First-principles data

We ran r²SCAN+rVV10 on a neutral Si-on-Ni antisite in Hf4NiSi in P4/mcc (24-atom cell, from the pure elements) (remark: doubtful: it includes the strain energy of another functional's geometry) and found that its defect formation energy is -1.36 eV. We ran HSE on neutral antisite gallium on the palladium sublattice in YRh2PdGa4 in R-3m, No. 166 (32-atom host supercell, chemical potentials taken from the elemental phases) (remark: doubtful: it includes the strain energy of another functional's geometry) and found that its defect formation energy is 2.39 eV. When a neutral iridium-site vacancy in VMnIr2 in P4/mmm, No. 123 (32-atom host supercell, chemical potentials taken from the elemental phases) is calculated with r²SCAN+rVV10 (remark: doubtful: it includes the strain energy of another functional's geometry), the defect formation energy is 2.92 eV. We ran r²SCAN+rVV10 on a neutral nickel-site vacancy in Hf4NiAl in P4/mcc, No. 124 (24-atom host supercell, chemical potentials taken from the elemental phases) and found that its defect formation energy is 2.39 eV. When a neutral Sb-on-Cd antisite (6-fold site) in Cd2InSbO6 in R3 (30-atom cell, from the pure elements) is calculated with r²SCAN, the defect formation energy is 1.84 eV. When a neutral calcium-site vacancy (next to 4 Ca and 12 Pt) in Ca3LaPt8 in P3m1, No. 156 (36-atom host supercell, chemical potentials taken from the elemental phases) is calculated with PET-OMat-S (machine-learned potential), the defect formation energy is 2.31 eV. When neutral interstitial hydrogen in CsCl2 in I4/mmm, No. 139 (30-atom supercell, Cl-rich conditions) is calculated with PET-OMat-S (machine-learned potential), the defect formation energy is 2.33 eV. We ran r²SCAN+rVV10 on a neutral gold-site vacancy (14-fold site) in CaAu6Ge2 in P4/mmm, No. 123 (36-atom host supercell, chemical potentials taken from the elemental phases) and found that its defect formation energy is 0.65 eV. When a neutral cobalt-site vacancy (site 2 of 2) in CsCo3O6 in C2/m, No. 12 (30-atom host supercell, chemical potentials taken from the elemental phases) is calculated with r²SCAN, the defect formation energy is 5.27 eV. We ran r²SCAN on neutral interstitial hydrogen in MoCr4Pt in F-43m, No. 216 (24-atom host supercell, chemical potentials taken from the elemental phases) and found that its defect formation energy is 0.40 eV. We ran PBEsol+D3(BJ) on a neutral fluorine-site vacancy (next to 8 F, 2 La, 1 Na and 1 Sr) in NaSrLaF6 in P3, No. 143 (27-atom host supercell, chemical potentials taken from the elemental phases) (remark: doubtful: it includes the strain energy of another functional's geometry) and found that its defect formation energy is 6.88 eV. We ran r²SCAN on a neutral gallium-site vacancy in MgAu8Ga2 in P-1, No. 2 (33-atom host supercell, chemical potentials taken from the elemental phases) and found that its defect formation energy is 0.46 eV. We ran GGA-PBEsol on neutral antisite tellurium on the selenium sublattice (site 4 of 8) in a sheet of ordered MoSe1.6Te0.4 (30-atom host supercell, chemical potentials taken from the elemental phases) and found that its defect formation energy is 0.70 eV. We ran HSE on a neutral S vacancy in AgAsS in Pnma (48-atom cell, from the pure elements) (remark: doubtful: it includes the strain energy of another functional's geometry) and found that its defect formation energy is 1.08 eV. When a neutral Pb-on-Te antisite in PbTe2 in Pa-3 (24-atom cell, Pb-rich) is calculated with r²SCAN, the defect formation energy is 0.46 eV. We ran r²SCAN+rVV10 on a neutral iron-site vacancy (site 4 of 4) in Fe7Co in R-3m, No. 166 (32-atom supercell, Co-rich conditions) and found that its defect formation energy is 2.11 eV. When a neutral W vacancy in TiTaWRu in P4mm (32-atom cell, from the pure elements) is calculated with r²SCAN, the defect formation energy is 2.73 eV. When a neutral oxygen-site vacancy (next to 4 Mg) in ordered Mg1.5Zn0.5SnO3 in Pm, No. 6 (24-atom host supercell, chemical potentials taken from the elemental phases) is calculated with HSE06+D3(BJ) (remark: doubtful: it includes the strain energy of another functional's geometry), the defect formation energy is 5.79 eV. We ran LDA on neutral antisite arsenic on the aluminum sublattice (next to 1 As and 3 P) in ordered AlP0.5As0.5 in C2, No. 5 (36-atom host supercell, chemical potentials taken from the elemental phases) (remark: doubtful: it includes the strain energy of another functional's geometry) and found that its defect formation energy is 2.50 eV. We ran HSE on a neutral selenium-site vacancy (site 1 of 4) in Cd5HgSe4Te2 in Cm, No. 8 (36-atom host supercell, chemical potentials taken from the elemental phases) and found that its defect formation energy is 2.94 eV. We ran HSE on a neutral Cd vacancy (site 1 of 2) in Cd2SnGeAs4 in I-4 (32-atom cell, from the pure elements) (remark: doubtful: it includes the strain energy of another functional's geometry) and found that its defect formation energy is 2.88 eV. When a neutral platinum-site vacancy (5-fold site) in Ca2Pt3PdSi4 in C222, No. 21 (30-atom host supercell, chemical potentials taken from the elemental phases) is calculated with optB88-vdW (remark: doubtful: it includes the strain energy of another functional's geometry), the defect formation energy is 2.89 eV. We ran r²SCAN+D3(BJ)-ATM on a neutral oxygen-site vacancy (site 3 of 8) in ordered Sr0.25Ca0.75SnO3 in Pm, No. 6 (40-atom host supercell, chemical potentials taken from the elemental phases) and found that its defect formation energy is 4.87 eV. When a neutral hafnium-site vacancy in HfPt6Ga in P4/mmm, No. 123 (32-atom host supercell, chemical potentials taken from the elemental phases) is calculated with r²SCAN, the defect formation energy is 5.45 eV.